uncovered (0001) face of cobalt, Co atom (bonded to 7 C, and to 2 Co of the surface) of intact adsorbed CoCp(CO)2, coverage 1.19 per nm² / RPBE ΔSCF on r²SCAN+rVV10 geometries (remark: its lab check passed, but had no case like this; less sure for a transition metal in a compound) / Co 2p3/2 CLS relative to the substrate component: 0.82 eV
HfO2(-111) (monoclinic, clean surface), Co atom (bonded to 7 C, and to Hf of the surface) of intact adsorbed CoCp(CO)2, coverage 0.76 per nm² / r²SCAN ΔSCF on r²SCAN+rVV10 geometries (remark: not checked against measurements; less sure for a transition metal in a compound) / core-level Co 2p3/2 binding-energy shift relative to Co bonded to 7 C in gaseous CoCp(CO)2: -1.14 eV / initial-state part of the Co 2p3/2 shift (relative to Co bonded to 7 C in gaseous CoCp(CO)2): 0.29 eV / final-state (screening) part of the Co 2p3/2 shift (relative to Co bonded to 7 C in gaseous CoCp(CO)2): -1.43 eV
amorphous InGaZnO4 with a surface OH density of 6.9 nm⁻², Co atom (in a molecule with no bond to the surface; bonded to 7 C) of intact adsorbed CoCp(CO)2, coverage 0.86 per nm² / HSE06 ΔSCF on r²SCAN+rVV10 geometries (remark: not checked against measurements; one small patch, and a learned potential made the glass; the surface is metastable, as it has a lower form; less sure for a transition metal in a compound) / core-level Co 2p3/2 binding-energy shift relative to Co bonded to 7 C in gaseous CoCp(CO)2: -0.28 eV
uncovered (111) face of copper, Co atom (in C11H10Co2O5; bonded to 5 C, and to Cu of the surface) of the adsorbed product of the step CCTBA → CO* + C11H10Co2O5* (CCTBA dissociates at its Co-C bond), coverage 1.14 per nm² / r²SCAN ΔSCF on r²SCAN+rVV10 geometries (remark: not checked against measurements; the product may have lower forms; less sure for a transition metal in a compound) / core-level Co 2p3/2 binding-energy shift (relative to Co bonded to 5 C and Co in gaseous CCTBA, after adding the adsorbate-free surface's work function): -2.50 eV / initial-state part of the Co 2p3/2 shift (relative to Co bonded to 5 C and Co in gaseous CCTBA, after adding the adsorbate-free surface's work function): -0.20 eV / final-state (screening) part of the Co 2p3/2 shift (relative to Co bonded to 5 C and Co in gaseous CCTBA, after adding the adsorbate-free surface's work function): -2.30 eV
uncovered (111) face of nickel, Co atom (in C6H5CoO; bonded to 6 C, and to 2 Ni of the surface) of the adsorbed product of the step CoCp(CO)2 → Co(C5H5)(CO)* + CO*, coverage 1.20 per nm² / r²SCAN ΔSCF on r²SCAN+rVV10 geometries (remark: not checked against measurements; the product may have lower forms; about the mean of a spin-split line; less sure for a transition metal in a compound) / core-level Co 2p3/2 binding-energy shift (relative to Co bonded to 7 C in gaseous CoCp(CO)2, after adding the adsorbate-free surface's work function): -2.94 eV / initial-state part of the Co 2p3/2 shift (relative to Co bonded to 7 C in gaseous CoCp(CO)2, after adding the adsorbate-free surface's work function): 0.26 eV / final-state (screening) part of the Co 2p3/2 shift (relative to Co bonded to 7 C in gaseous CoCp(CO)2, after adding the adsorbate-free surface's work function): -3.20 eV